Ba3ZrSn2O9 (Pmm2), on the lattice of Ba3ZrTi2O9 / r2SCAN meta-GGA / mean distance to the nearest neighbour 2.197 Å / mean distance from the Sn site to its 5 nearest neighbours 2.031 Å
Se6 Sn2 Ti1 (C2/m), under uniaxial strain of -1.5% in the [010] direction, other dimensions fixed / PBE+D3(BJ) / mean distance to the nearest neighbour 2.628 Å / shortest distance from Ti to its first shell of neighbours 2.573 Å / longest distance from Ti to its first shell of neighbours 2.585 Å
Li1 Na1 Nb2 O6 (R3), applied [0001]–[1-100] shear of +0.75% / GGA-PBE / mean distance to the nearest neighbour 1.957 Å / shortest distance from O to its first shell of neighbours 1.878 Å / longest distance from O to its first shell of neighbours 1.890 Å
Nb2Si3C5 (P3m1), on the lattice of Ti2Si3C5 / GGA-PBE / mean distance to the nearest neighbour 1.931 Å / mean distance from the Nb site to its 4 nearest neighbours 2.046 Å
WZ aluminium arsenide, under uniaxial strain of +1.5% in the [1-100] direction, other dimensions fixed / DFT-LDA / mean distance to the nearest neighbour 2.453 Å / shortest distance from Al to its first shell of neighbours 2.453 Å / longest distance from Al to its first shell of neighbours 2.461 Å
Ba2 Cr1 Cu1 F8 (Fmmm), +1.5% biaxial strain in (100), no Poisson relaxation / GGA-PBE / mean distance to the nearest neighbour 2.086 Å / shortest distance from F to its first shell of neighbours 1.942 Å / longest distance from F to its first shell of neighbours 1.976 Å
zinc germanium dinitride (ZnGeN2) (P3m1), +2.4% biaxial strain in (10-10), no Poisson relaxation / GGA-PBE / mean distance to the nearest neighbour 1.911 Å / shortest distance from Zn to its first shell of neighbours 2.010 Å / longest distance from Zn to its first shell of neighbours 2.201 Å
Cd1 Pb5 S6 (Cmm2), using the CdSn5S6 cell parameters / rev-vdW-DF2 / mean distance to the nearest neighbour 2.767 Å / mean distance from the Pb site to its 4 nearest neighbours 2.927 Å
La4 Rh3 (I-43d), +1.5% biaxial strain in (110), no Poisson relaxation / r2SCAN meta-GGA / mean distance to the nearest neighbour 2.847 Å / shortest distance from La to its first shell of neighbours 2.843 Å / longest distance from La to its first shell of neighbours 2.868 Å
AsTe (Fm-3m), +1% biaxial strain in the (001) plane, other dimensions held / GGA-PBEsol / mean distance to the nearest neighbour 2.925 Å / shortest distance from Te to its first shell of neighbours 2.925 Å / longest distance from Te to its first shell of neighbours 2.954 Å
SrPbTi2O6 (I-42m), +3% uniaxial strain along [001], other dimensions held / GGA-PBE / mean distance to the nearest neighbour 2.140 Å / shortest distance from Sr to its first shell of neighbours 2.712 Å / longest distance from Sr to its first shell of neighbours 2.968 Å
zinc thioindate (ZnIn2S4), sheet, +1.5% uniaxial strain along the shortest lattice vector / DFT-LDA / mean distance to the nearest neighbour 2.392 Å / height between the outermost atoms 9.251 Å / shortest distance from In to its first shell of neighbours 2.385 Å / longest distance from In to its first shell of neighbours 2.721 Å / transverse strain in the plane -0.791 %
Hf1 O8 Ti3 (Cm), -3.6% biaxial strain in (001), no Poisson relaxation / GGA-PBEsol / mean distance to the nearest neighbour 1.839 Å / shortest distance from Ti to its first shell of neighbours 1.726 Å / longest distance from Ti to its first shell of neighbours 2.096 Å
Ge1 Ir1 Ni3 Si3 (Pm), +1.5% biaxial strain in (001), no Poisson relaxation / GGA-PBEsol / mean distance to the nearest neighbour 2.335 Å / shortest distance from Ge to its first shell of neighbours 2.334 Å / longest distance from Ge to its first shell of neighbours 2.798 Å
Hf1 N8 Zr7 (C2/m), -2.25% biaxial strain in (001), no Poisson relaxation / GGA-PBEsol / mean distance to the nearest neighbour 2.225 Å / shortest distance from Zr to its first shell of neighbours 2.237 Å / longest distance from Zr to its first shell of neighbours 2.263 Å
Ga1 N2 Sc1 (R-3m), +1% biaxial strain in (0001), no Poisson relaxation / GGA-PBE / mean distance to the nearest neighbour 2.204 Å / shortest distance from Sc to its first shell of neighbours 2.239 Å / longest distance from Sc to its first shell of neighbours 2.239 Å